{"formula": "AgTl2TaO4", "sg": "Cm", "case": "on the lattice of KTl2TaO4", "xc": "TPSSh", "calculated band gap [eV]": 3.50}
{"formula": "chalcopyrite BeGeAs2", "xc": "evGW0@r2SCAN", "calculated band gap [eV]": 1.39}
{"formula": "Al2AsSb", "sg": "R3m, rhombohedral", "xc": "vdW-DF2", "calculated band gap [eV]": 0.59}
{"formula": "2H-ScCuO2", "sg": "P63/mmc, hexagonal", "case": "-3% uniaxial strain along [1-100]", "xc": "HSE12", "calculated band gap [eV]": 4.01, "lab value": "unstrained ScCuO2 (phase not stated): optical gap 3.3 eV"}